Calculated properties

VFePdNi (P2/m) / GGA-PBEsol / V-site bond length averaged over the 12 nearest neighbours 2.590 Å
VNi₅ (C2/m) / r²SCAN / V-site bond length averaged over the 12 nearest neighbours 2.473 Å
VPdAu₆ (C2/m) / r²SCAN / V-site bond length averaged over the 12 nearest neighbours 2.878 Å
V₄Pd₅Pt₃ (C2) / r²SCAN / V-site bond length averaged over the 12 nearest neighbours 2.716 Å